- AgCuSe$_{2}$SiTe$_{2}$Zn (space group C2): HSE06 excess enthalpy over a mechanical mixture of Fmm2 Cu$_{2}$ZnSiSe$_{2}$Te$_{2}$ and Fmm2 Ag$_{2}$ZnSiSe$_{2}$Te$_{2}$ 5.899 meV per atom